Crystal & Symmetry & Case & Functional & Remark & Result \\
\hline
lithium hydride & R3m, no. 160 & (0001)-plane biaxial strain: -3% & LDA & - & energy relative to the unstrained cell 7.088 meV/atom; mean in-plane stress, positive in tension -4.104 GPa \\
MnAgZnIn & P4mm, no. 99 & -2.25% uniaxial deformation along [110] & PET-OMat-S (machine-learned potential) & doubtful: it relaxed to a cell whose proportions differ from the given one's by over 8% & energy relative to the unstrained cell 1.988 meV/atom; uniaxial stress, positive in tension -1.807 GPa \\